Calculated properties

orthorhombic BaSi2 in Pnma, -3% uniaxial strain along [010], other dimensions held by r²SCAN => lowest optical phonon frequency at Γ (imaginary shown as negative) 54.93 1/cm